monoclinic Ag2Au3In2 (#12) was studied in DFT (r2SCAN), where its Ag 4d contribution to N(E_F) in states per eV per Ag atom equals 0.051, its Au 5d contribution to N(E_F) in states per eV per Au atom equals 0.071, its In 5s contribution to N(E_F) in states per eV per In atom equals 0.13 and its In 5p contribution to N(E_F) in states per eV per In atom equals 0.37. BaCuIn2 (Cmcm) was studied in DFT (r2SCAN), where its Ba 5d contribution to N(E_F) in states per eV per Ba atom equals 0.49, its Cu 3d contribution to N(E_F) in states per eV per Cu atom equals 0.090, its In 5s contribution to N(E_F) in states per eV per In atom equals 0.053 and its In 5p contribution to N(E_F) in states per eV per In atom equals 0.43. Within DFT (r2SCAN), triclinic Ni3Pt2 (#2) is found to have a Ni 3d contribution to N(E_F) in states per eV per Ni atom of 1.01 and a Pt 5d contribution to N(E_F) in states per eV per Pt atom of 0.54. Within DFT (r2SCAN), hexagonal LaAgHg (#187) is found to have a La 5d contribution to N(E_F) in states per eV per La atom of 0.80, a La 4f contribution to N(E_F) in states per eV per La atom of 0.12, an Ag 4d contribution to N(E_F) in states per eV per Ag atom of 0.031 and a Hg 5d contribution to N(E_F) in states per eV per Hg atom of 0.014. Within r2SCAN+rVV10, monoclinic Cu2AlTe3 (#9) is found to have a Cu 3d contribution to N(E_F) in states per eV per Cu atom of 0.37, an Al 3p contribution to N(E_F) in states per eV per Al atom of 0.058, a Te 5s contribution to N(E_F) in states per eV per Te atom of 0.010 and a Te 5p contribution to N(E_F) in states per eV per Te atom of 0.54. monoclinic Sr2Ga2Si (#12) was studied in DFT (r2SCAN), where its Sr 4d contribution to N(E_F) in states per eV per Sr atom equals 0.32, its Ga 4s contribution to N(E_F) in states per eV per Ga atom equals 0.017, its Ga 4p contribution to N(E_F) in states per eV per Ga atom equals 0.30 and its Si 3p contribution to N(E_F) in states per eV per Si atom equals 0.14. Within DFT (r2SCAN), tetragonal YNi3Si (#99) is found to have an Y 4d contribution to N(E_F) in states per eV per Y atom of 0.52, a Ni 3d contribution to N(E_F) in states per eV per Ni atom of 0.65 and a Si 3p contribution to N(E_F) in states per eV per Si atom of 0.46. Within DFT (r2SCAN), rhombohedral Ca2AgOsO6 (#146) is found to have an Ag 4d contribution to N(E_F) in states per eV per Ag atom of 0.13, a Ca 3d contribution to N(E_F) in states per eV per Ca atom of 0.072, an Os 5d contribution to N(E_F) in states per eV per Os atom of 1.74 and an O 2p contribution to N(E_F) in states per eV per O atom of 0.29. Within DFT (r2SCAN), orthorhombic CrFeB2 (#38) is found to have a Cr 3d contribution to N(E_F) in states per eV per Cr atom of 0.69, a Fe 3d contribution to N(E_F) in states per eV per Fe atom of 0.46 and a B 2p contribution to N(E_F) in states per eV per B atom of 0.059. Within DFT (r2SCAN), tetragonal YMg4Cu2 (#136) is found to have an Y 4d contribution to N(E_F) in states per eV per Y atom of 1.46 and a Cu 3d contribution to N(E_F) in states per eV per Cu atom of 0.071. tetragonal Sr2RhAu3Ge4 (#115) was studied in DFT (r2SCAN), where its Sr 4d contribution to N(E_F) in states per eV per Sr atom equals 0.37, its Rh 4d contribution to N(E_F) in states per eV per Rh atom equals 0.95, its Au 5d contribution to N(E_F) in states per eV per Au atom equals 0.13, its Ge 4s contribution to N(E_F) in states per eV per Ge atom equals 0.075 and its Ge 4p contribution to N(E_F) in states per eV per Ge atom equals 0.45. Rh5Sn (C2/m) was studied in DFT (r2SCAN), where its Rh 4d contribution to N(E_F) in states per eV per Rh atom equals 1.39, its Sn 5s contribution to N(E_F) in states per eV per Sn atom equals 0.047 and its Sn 5p contribution to N(E_F) in states per eV per Sn atom equals 0.12. Within DFT (r2SCAN), LaCuAsF (P4/nmm) is found to have a La 5d contribution to N(E_F) in states per eV per La atom of 0.033, a La 4f contribution to N(E_F) in states per eV per La atom of 0.017, a Cu 3d contribution to N(E_F) in states per eV per Cu atom of 0.026, an As 4s contribution to N(E_F) in states per eV per As atom of 0.00, an As 4p contribution to N(E_F) in states per eV per As atom of 0.053 and a F 2p contribution to N(E_F) in states per eV per F atom of 0.001. tetragonal Y2Rh5CuSi2 (#127) was studied in DFT (r2SCAN), where its Y 4d contribution to N(E_F) in states per eV per Y atom equals 0.30, its Rh 4d contribution to N(E_F) in states per eV per Rh atom equals 0.34, its Cu 3d contribution to N(E_F) in states per eV per Cu atom equals 0.10 and its Si 3p contribution to N(E_F) in states per eV per Si atom equals 0.21. Within DFT (r2SCAN), monoclinic LaZn11Ga (#12) is found to have a La 5d contribution to N(E_F) in states per eV per La atom of 0.57, a La 4f contribution to N(E_F) in states per eV per La atom of 0.11, a Zn 3d contribution to N(E_F) in states per eV per Zn atom of 0.007, a Ga 4s contribution to N(E_F) in states per eV per Ga atom of 0.059 and a Ga 4p contribution to N(E_F) in states per eV per Ga atom of 0.28. Li4Au5 (I4/mmm) was studied in DFT (r2SCAN), where its Au 5d contribution to N(E_F) in states per eV per Au atom equals 0.042. Within DFT (r2SCAN), trigonal Li3TbBi2 (#164) is found to have a Tb 5d contribution to N(E_F) in states per eV per Tb atom of 0.088, a Bi 6s contribution to N(E_F) in states per eV per Bi atom of 0.00 and a Bi 6p contribution to N(E_F) in states per eV per Bi atom of 0.011. Within DFT (r2SCAN), monoclinic Ca2Ag2In3 (#12) is found to have a Ca 3d contribution to N(E_F) in states per eV per Ca atom of 0.43, an Ag 4d contribution to N(E_F) in states per eV per Ag atom of 0.047, an In 5s contribution to N(E_F) in states per eV per In atom of 0.061 and an In 5p contribution to N(E_F) in states per eV per In atom of 0.43. monoclinic Pt3SnSb5 (#10) was studied in DFT (r2SCAN), where its Pt 5d contribution to N(E_F) in states per eV per Pt atom equals 0.076, its Sn 5s contribution to N(E_F) in states per eV per Sn atom equals 0.020, its Sn 5p contribution to N(E_F) in states per eV per Sn atom equals 0.22, its Sb 5s contribution to N(E_F) in states per eV per Sb atom equals 0.024 and its Sb 5p contribution to N(E_F) in states per eV per Sb atom equals 0.25. orthorhombic MoFeAs (#62) was studied in DFT (r2SCAN), where its Mo 4d contribution to N(E_F) in states per eV per Mo atom equals 0.90, its Fe 3d contribution to N(E_F) in states per eV per Fe atom equals 0.49, its As 4s contribution to N(E_F) in states per eV per As atom equals 0.017 and its As 4p contribution to N(E_F) in states per eV per As atom equals 0.059. orthorhombic AuGaTe2 (#72) was studied in r2SCAN+rVV10, where its Au 5d contribution to N(E_F) in states per eV per Au atom equals 0.006, its Ga 4s contribution to N(E_F) in states per eV per Ga atom equals 0.002, its Ga 4p contribution to N(E_F) in states per eV per Ga atom equals 0.00, its Te 5s contribution to N(E_F) in states per eV per Te atom equals 0.00 and its Te 5p contribution to N(E_F) in states per eV per Te atom equals 0.005. Within r2SCAN+U, orthorhombic AgCr3O9 (#20) is found to have an Ag 4d contribution to N(E_F) in states per eV per Ag atom of 0.11, a Cr 3d contribution to N(E_F) in states per eV per Cr atom of 0.42 and an O 2p contribution to N(E_F) in states per eV per O atom of 0.10. tetragonal CoMnTe2 (#115) was studied in r2SCAN+rVV10, where its Co 3d contribution to N(E_F) in states per eV per Co atom equals 0.61, its Mn 3d contribution to N(E_F) in states per eV per Mn atom equals 0.17, its Te 5s contribution to N(E_F) in states per eV per Te atom equals 0.003 and its Te 5p contribution to N(E_F) in states per eV per Te atom equals 0.25. Within DFT (r2SCAN), tetragonal Ca3Ag2Sn (#123) is found to have a Ca 3d contribution to N(E_F) in states per eV per Ca atom of 0.49, an Ag 4d contribution to N(E_F) in states per eV per Ag atom of 0.023, a Sn 5s contribution to N(E_F) in states per eV per Sn atom of 0.031 and a Sn 5p contribution to N(E_F) in states per eV per Sn atom of 0.39.